Calculations on orthorhombic Ta₂Se₅ [Cmmm] with SevenNet-l3i5 (machine-learned potential) yield a ΔE_f of -0.43 eV per atom. With MS1, we obtain for Cd3PbSe4 [Pm-3m] a ΔE_f of -0.43 eV per atom. With r2SCAN+D3(BJ), we obtain for triclinic CuS₂C₂O₆H₆ [P1̄] a ΔE_f of -0.78 eV per atom. With r²SCAN, we obtain for orthorhombic SnGaBr₅ [Immm] a ΔE_f of -0.82 eV per atom.